Calculated properties

We ran DFT (r2SCAN) on AcCuSi (P63/mmc) and found that its formation energy is -0.59 eV/atom. We ran r2SCAN+rVV10 on Cs2KBiCl6 (P21/c) and found that its formation energy is -1.95 eV/atom. We ran r2SCAN+rVV10 on MgBrCl (P-3m1) and found that its formation energy is -1.95 eV/atom. When Ba4Pd9Ag4H2 (R-3m) (NSP calculation) is calculated with DFT (r2SCAN), the formation energy is -0.44 eV/atom. We ran DFT (r2SCAN) on Ba2AlSbO6 (R-3m) and found that its formation energy is -2.71 eV/atom. When LuBiO2Cl2 (P21/m) is calculated with r2SCAN+D4, the formation energy is -2.45 eV/atom. When LaThAl4 (P6/mmm) is calculated with DFT (r2SCAN), the formation energy is -0.51 eV/atom. We ran DFT-PBEsol on ZrIrZn (Pnma) and found that its formation energy is -0.63 eV/atom. When TbZrP2 (R-3m) is calculated with DFT (r2SCAN), the formation energy is -1.70 eV/atom. We ran DFT (r2SCAN) on YRhIrSi2 (P4/nmm) and found that its formation energy is -1.18 eV/atom. When B1 SrO is calculated with r2SCAN+rVV10, the formation energy is -3.04 eV/atom. In the lab, it shows a formation enthalpy of -141.1 kcal/mol (NaCl type). When HgZr2TiS6 (P-3m1) is calculated with DFT (r2SCAN), the formation energy is -1.49 eV/atom.